DFT results

Calculations on NaLaZrTiO6 (P2/m) with PW91 yield an electron effective mass of 0.72 electron masses.
With r2SCAN, we obtain for the (0001) surface plane of alpha-quartz SiO₂ (P3₁21) (7.3 Å film) an ionization energy of 8.83 eV. In experiments on SiO2 (amorphous), the ionisation energy is 9.4 eV.
Calculations on the (001) surface plane of alpha-Sn (Fd-3m) (11.6 Å film, hydrogen-capped) with r2SCAN+SOC yield a calculated band gap of 0.45 eV. Measurements on bulk Sn (α, Fd-3m) find a band gap of 0.0 eV (300 K).
With PBEsol, we obtain for CaCdSn₂O₆ (R3) a longitudinal speed of sound in a polycrystal of 5.707 km/s, a transverse speed of sound in a polycrystal of 2.932 km/s and an elastic Debye temperature of 409.1 K.
Calculations on the neutral point defect Cᵢ in MoGeSi (I4mm) (27-atom cell) with PBEsol yield a largest shift of a host atom of 0.207 Å.
Calculations on a neutral Ta vacancy (next to 3 C and 3 N) in Ta2Nb2CN3 (P3m1) (32-atom cell, from the pure elements) with PET-OMat-S (machine-learned potential) yield a formation energy of 4.58 eV.
Calculations on the (001) surface plane of rock salt MgO (6.4 Å film) with rigid-ion Morse (force field) yield a surface energy of 1.11 J/m². In the lab, it shows a surface energy of 1.2 J/m² ((001) face, extrapolated to 0 K, cleavage or contact angle).
Calculations on Zn5SeTe4 (R3m) with PBEsol yield a hole mass (harmonic mean over directions) of 0.190 m_e, a shear modulus (Hill average) of 24.56 GPa, a Young's modulus (Hill average) of 63.77 GPa, an elastic constant C11 of 90.60 GPa and an elastic constant C12 of 35.88 GPa.